Calculations on Ti3Fe2Pd (P4/mmm) with LDA (remark: doubtful: it includes the strain energy of another functional's geometry) yield a formation enthalpy of -0.52 eV atom⁻¹. With SevenNet-l3i5 (machine-learned potential), we obtain for Ca2CdPBi (Cmc21) (under uniaxial strain of -2.25% in the [100] direction, other dimensions fixed) (remark: doubtful: it relaxed to a cell whose proportions differ from the given one's by over 8%) a strain energy of 2.887 meV/atom and a uniaxial stress σ (positive in tension) of -1.530 GPa. With optB86b-vdW, we obtain for Nb3WTi2C6 (P-3m1) a D(E) averaged from about 0.4 eV below to about 0.4 eV above EF of 0.363 states/eV per atom. Calculations on B20 chromium monosilicide (+3% biaxial strain parallel to (111)) with r²SCAN (remark: doubtful) yield a strain energy of 26.99 meV/atom.